PdPtFe₂ in #139 by GGA-PBEsol => mean density of states in a window of roughly ±0.2 eV centred on E_F 0.636 states/eV per atom, ⟨v_F⟩ 4.476 10⁵ m/s, spin polarization P close to the Fermi level -44.93 %, largest local spin magnetic moment μ_spin 2.872 μB, unscreened plasma energy averaged over polarisation directions 6.157 eV, ω_p (basal plane) 6.275 eV